Calculated properties

a (100)-oriented MnFe₆ surface (C2/m, no. 12) (thickness t = 13.1 Å) was studied in BLYP, where its electron work function equals 3.65 eV. a (100)-oriented Th2S3-type Ti₂O₃ surface (thickness t = 15.6 Å) was studied in PBEsol, where its electron work function equals 5.08 eV. Measurements on Ti2O3 (R-3c) find a work function of 3.9 eV (single crystal, (10-12) face, UHV cleaved). Within PBE, a (010)-oriented NiCuAl surface (Cm, no. 8) (thickness t = 4.1 Å) is found to have an electron work function of 4.35 eV. Within PBEsol, a (001)-oriented rock-salt GeC surface (Fm3̄m, no. 225) (thickness t = 6.5 Å) (remark: doubtful) is found to have an electron work function of 4.74 eV. Within r2SCAN, a (110)-oriented TaVC₂ surface (P4/mmm, no. 123) (thickness t = 6.5 Å) is found to have an electron work function of 3.74 eV. a (100)-oriented FeB-type TiSi surface (thickness t = 9.7 Å) was studied in PBEsol, where its electron work function equals 3.02 eV. The (0001) surface of corundum V2O3 (R-3c) (4.7 Å film) was studied in RPBE, where its electron work function equals 3.05 eV. Experiment gives V2O3 (R-3c) a work function of 4.9 eV (photoemission spectroscopy). Within PBE, a (010)-oriented marcasite FeTe₂ surface (Pnnm, no. 58) (thickness t = 9.4 Å) (remark: doubtful) is found to have an electron work function of 4.72 eV. Within r2SCAN, a (100)-oriented rutile VO₂ surface (thickness t = 4.5 Å) is found to have an electron work function of 5.26 eV. As measured, VO2 (P21/c) has a work function of 4.81 eV. a (110)-oriented body-centered cubic K surface (thickness t = 14.9 Å) was studied in WC, where its electron work function equals 2.37 eV. As measured, it has a work function of 2.39 eV (single crystal, (110) face). Within PBEsol, a film with its surfaces parallel to the (112̄0) planes of ordered Hf₀.₅Zr₀.₅ (thickness ≈ 8 Å, Mg substituted for the outermost Hf) is found to have an electron work function of 3.32 eV. Within LDA, a free-standing 2D crystal of MoReS₃Se (Pmn2₁, no. 31) (number of layers: 1) (remark: doubtful) is found to have an electron work function of 4.47 eV. Within rVV10, a (001)-oriented B20 CoSi surface (P2₁3, no. 198) (thickness t = 4.4 Å) is found to have an electron work function of 4.79 eV. In experiments on CoSi (P213), the work function is 4.87 eV (polycrystal). a (001)-oriented ZrNi₄As₂ surface (P4₂/mnm, no. 136) (thickness t = 7.4 Å) was studied in PBEsol, where its electron work function equals 4.60 eV. Within PBEsol, a (101̄0)-oriented 1T-RhTe₂ surface (thickness t = 10.2 Å) is found to have an electron work function of 4.75 eV. The (0001) surface of NbCo3 (P63/mmc) (4.1 Å film) was studied in RPBE, where its electron work function equals 4.52 eV. Within r2SCAN, a film with its surfaces parallel to the (100) planes of LiAl₃ (thickness ≈ 10 Å, Pb substituted for the outermost Al) is found to have an electron work function of 3.77 eV. Within LDA, a sheet of TaNb3S8 is found to have an electron work function of 6.32 eV. Within r2SCAN, a (0001)-oriented BaPb₃ surface (R3̄m, no. 166) (thickness t = 14.3 Å) is found to have an electron work function of 3.15 eV. The (110) surface of MoRu2Al (Fm-3m) (8.6 Å film) was studied in PBE, where its electron work function equals 4.70 eV. Within PBE, a (010)-oriented PdNiGeSi surface (Pmn2₁, no. 31) (thickness t = 11.5 Å) is found to have an electron work function of 4.72 eV. Within PBEsol, a (110)-oriented NiCuAl₂ surface (P4/mmm, no. 123) (thickness t = 6.2 Å) is found to have an electron work function of 4.71 eV. Within vdW-DF-cx, the (110) surface of BeNi (Pm-3m) (11.0 Å film) is found to have an electron work function of 5.23 eV. a (001)-oriented rock-salt HfN surface (Fm3̄m, no. 225) (thickness t = 9.0 Å) was studied in PBEsol, where its electron work function equals 2.23 eV. In the lab, HfN (Fm-3m) shows a work function of 3.7 eV.